Computed values

rev-vdW-DF2 predicts that solid Cu4(C6H14PSe2)4 (C6H14PSe2 has SMILES CC(C)P(=[Se])([Se-])C(C)C) (crystal of discrete molecules packed in P21/c, 4 f.u. in the primitive cell) has a mean Cu-Se bond length of 2.417 Å, a mean bridged Cu-Cu distance of 2.682 Å, a shortest intermolecular H-H contact of 2.11 Å, a shortest intermolecular Se-H contact of 2.81 Å, a shortest intermolecular C-H contact of 2.80 Å and a shortest intermolecular Cu-C contact of 4.04 Å.